Calculated properties

Mg2Pt5AsP [P4mm] / HSE06 (remark: doubtful: it includes the strain energy of another functional's geometry) / enthalpy of mixing ΔH_mix from the P4/mmm end members Mg2Pt5P2 and Mg2Pt5As2: 3.003 meV per atom